slab model of the tetragonal Hf$_{0.5}$Zr$_{0.5}$O$_2$ (100) surface (P42/nmc, free-standing, 16 cation layers), indexed on a 3.6 × 3.6 × 5.2 Å cell, Hf and Zr in alternate planes, bare / one-shot HSE06 on r2SCAN+rVV10 orbitals and geometries (remark: not checked against measurements; the k-mesh can miss a band edge) / two-surface average ionization energy (IE) 6.63 eV / electron affinity χ (two-surface average) 1.46 eV / calculated band gap (counting any surface states) 5.17 eV
a free-standing (110) film of 3 cation layers cut from polar orthorhombic (Pmn21) HfO2, indexed on a 3.4 × 5.1 × 3.8 Å cell, bare / one-shot HSE06 on r2SCAN+rVV10 orbitals and geometries (remark: not checked against measurements; the k-mesh can miss a band edge) / two-surface average ionization energy (IE) 7.55 eV / electron affinity χ (two-surface average) 2.25 eV / calculated band gap (counting any surface states) 5.30 eV
slab model of the tetragonal ZrO$_2$ (110) surface (P42/nmc, free-standing, 6 cation layers), indexed on a 3.6 × 3.6 × 5.2 Å cell, with 4 H2O taken up on each face per 26 Å² cell / one-shot HSE06 on r2SCAN+rVV10 orbitals and geometries (remark: this method missed its lab check; some molecules are loosely bound and turn easily; sensitive to the arrangement of H; the k-mesh can miss a band edge) / ionization energy from the bulk VBM averaged over both surfaces 7.43 eV